Computed values

A neutral Ga vacancy defect (5-fold site) in Sr₂Au₄Ga₃Al [#115] (30-atom supercell, elemental reference states) was studied in r2SCAN+D4 (remark: doubtful: it includes the strain energy of another functional's geometry), where its formation energy E_f equals 1.27 eV.